| Compound | Space group | Functional | Shear modulus of elasticity [GPa] | Young modulus [GPa] |
|---|---|---|---|---|
| Ba3 Nb4 O15 Ru1 | P4/mbm | DFT-r2SCAN | 89 | 227 |
| Co2 Cu2 H5 Ni6 | Cmmm | DFT-r2SCAN | 82 | 215 |